Calculated properties

gaseous 2-C4F8, name: (E)-octafluoro-2-butene | ωB97M-V//ωB97X-D3(BJ) | vertical ionization energy 11.37 eV | adiabatic ionization energy 10.70 eV
V_O near the interface of amorphous HfO2 deposited on monolayer MoS2, 4.2 Å into the amorphous HfO2 from interface 1, at a site bonded to 3 Hf | HISS (remark: one site in one model; one charge is only metastable; a lower structure may be missing; the same calculation in HSE06 missed its lab check) | transition level above valence band of monolayer MoS2 (+2/+1) 2.93 eV | transition level above valence band of monolayer MoS2 (+2/0) 2.92 eV
dissociative electron capture by gaseous (CF3)2CO to form the CF3CO⁻ anion and neutral CF3, parent molecule: hexafluoroacetone | r2SCAN-D4//ωB97X-D3(BJ) (remark: not checked against measurements) | thermochemical threshold energy at 0 K 1.87 eV
wurtzite OZn, vacancy-mediated In diffusion on the Zn sublattice, path: the lowest for long-range travel within one plane, charge -1 | PBEsol (remark: a rival form or path lies close; not checked against measurements) | migration volume (positive if pressure raises the barrier) 1.6 Å³ | slope of the migration barrier with tensile biaxial strain in the (001) plane 34 meV/% | slope of the migration barrier with tensile strain under uniaxial stress along [100] (minimum over orientations) 5 meV/% | slope of the migration barrier with tensile strain under uniaxial stress along [100] (maximum over orientations) 12 meV/%
gaseous ZrCl(OH)3 | PBE0-D3(BJ) | dipole moment 3.71 D | HOMO energy -8.63 eV | theoretical HOMO-LUMO gap 8.05 eV | zero-point energy 99.6 kJ/mol | standard entropy at 298 K 399 J/(mol K) | harmonic wavenumber of the strongest infrared band 4005 cm-1
gas-phase reaction BH2I → BH2 + I | ωB97M(2)//PBE0-D3(BJ) (remark: not checked against measurements) | bond dissociation enthalpy at 298 K 362.0 kJ/mol
gas-phase ion-pair formation e⁻ + BH(NMe3) → B(NMe3)⁺ + H⁻ + e⁻ | r2SCAN-D4//ωB97X-D3(BJ) (remark: not checked against measurements; a ground state's spin is unsure) | thermochemical threshold energy at 0 K 8.22 eV
Br⁻ formation from gaseous SiBr3I by electron-induced ion-pair dissociation, leaving SiBr2I⁺ | r2SCAN-D4//ωB97X-D3(BJ) (remark: not checked against measurements) | thermochemical threshold energy at 0 K 7.82 eV
Si-term. C49-HfSi2(010), clean flat surface, cut with its top layer 2.10 Å above the next (Hf) layer, primitive surface cell | PBEsol with spin–orbit coupling + Boltzmann transport (remark: the same calculation in r2SCAN missed its lab check on pure metals) | diffuseness 1 - p of electron scattering (share of drift momentum lost, 0 if specular) 0.049 | added resistivity times thickness per surface of a thick film (averaged over current directions) 1.11 μΩ cm nm | added resistivity times thickness per surface of a thick film (current along [001]) 0.13 μΩ cm nm | added resistivity times thickness per surface of a thick film (current along [100]) 2.10 μΩ cm nm | diffuseness 1 - p of electron scattering (share of drift momentum lost, 0 if specular) (before relaxation) 0.038 | added resistivity times thickness per surface of a thick film (if it were fully diffuse) 22.69 μΩ cm nm
amorphous SiO2 surface model (OH coverage = 4.1 nm⁻²), band of the C-H stretch of CH2 bonded to C and N (the higher in wavenumber of 2 such; one mode per cell) at the reacting site after the step O-H* + Hf(NEtMe)4 → O-Hf(NEtMe)3* + HNEtMe, 1.5 nm² cell | r2SCAN+rVV10 (remark: not checked against measurements; one small patch, and a learned potential made the glass; the product may have lower forms) | infrared intensity (per cell, field normal to the surface) 8.0 km/mol
H-terminated Si(001)-(2×1) with rebonded SB steps, reaction BCl3(g) + H* → BCl2* + HCl(g) (exchange with a surface group; the two bonds swap partners) at a surface Si atom that is rebonded to a step, 4.73 nm² cell | r2SCAN+rVV10 | length of the new B-Si bond in the product 2.00 Å
melt-quenched amorphous InGaZnO4 (quench rate 3 K/ps), O atom (neighbours Ga at 1.91 Å (which has 5 O), In at 2.07 Å (5 O), In at 2.12 Å (5 O); 2.42 Å from the defect) at an O vacancy (charge +2; the missing O was bonded to 3 In and 1 Zn; nearest metals In at 2.2 Å, In at 2.3 Å, In at 2.6 Å, Zn at 2.7 Å and Ga at 3.1 Å) | HSE06 on r2SCAN geometries (remark: such values missed their lab check; a learned potential made the glass) | quadrupole coupling C_Q of ¹⁷O 6.58 MHz | field-gradient asymmetry η 0.08
bilayer of a-HfO2 on top of a-In3GaZn2O8, Ga atom (bonded to 3 O at 1.85 to 1.98 Å and 1 Zn at 2.48 Å; 5.2 Å from the defect's centre; 1.1 Å into the amorphous In3GaZn2O8 from the interface) at an O vacancy with added H (charge +1; 0.4 Å into the amorphous HfO2 from the interface) in a stack | r2SCAN ΔSCF on HSE06 geometries (remark: atoms' shifts narrowly missed their lab check; one small model of the interface; atoms move off their sites; the passivant doesn't stay bonded at the defect) | core-level Ga 2p binding-energy shift (relative to the same atom without the defect) -0.14 eV
extra Ca atom in OSG (SiCOH) with a methyl group on every Si, charge +2, mean over cells | r2SCAN (remark: the glass is a bond-switching model; a saddle is unconfirmed) | Bader charge of Ca (at the transition state of migration) 1.68 e | net spin moment (at the transition state of migration) 0 μB | distance from Ca to its nearest atom (at the transition state of migration) 2.26 Å | strain energy of the glass (at the transition state of migration) 1.61 eV
wurtzite AlN (P63mc, No. 186), defect pair of the H interstitial and the H interstitial, charge -1, spin 1/2, about C3v symmetry, nucleus: Al with 4 N at 1.84 to 1.91 Å, 3.97 Å from the atom with the most spin, mean of 3 alike | HSE06 (remark: this charge is never the stable one; the isotropic part lacks core polarization) | isotropic ²⁷Al hyperfine coupling a 40.7 MHz | axial ²⁷Al hyperfine coupling b (A∥ = a + 2b) 3.86 MHz
W(110) (clean surface), reaction MoCp2H2 → MoH(C5H5)2* + H* (MoCp2H2 = bis(cyclopentadienyl)dihydridomolybdenum) at a full inhibitor layer of butanethiol (bound by BuSH → C4H9* + S* + ½ H2; 2.7 per nm²), 1.48 nm² cell, gas at 10 Pa | transition-state theory on optB88-vdW//r2SCAN+rVV10 (remark: not checked against measurements; a spectator ligand has slipped on or left its metal; an unconfirmed saddle; assumes that the H is carried off; the inhibitors move aside, over an unknown barrier; the top may be a constrained point on the way into the layer; with estimated vibrations) | log10 of the net rate per site in s⁻¹, ignoring competing reactions (150 °C) 2.4 | log10 of the net rate per site in s⁻¹, ignoring competing reactions (250 °C) 1.7 | log10 of the net rate per site in s⁻¹, ignoring competing reactions (350 °C) 1.3